Formula	Space group	Method	Bulk modulus B [GPa]
ZrTi3Co2Ni2Ge4	Pm	PET-OMat-S (machine-learned potential)	153
TiTeSe4O12	P-1	MACE-MPA-0 (machine-learned potential)	35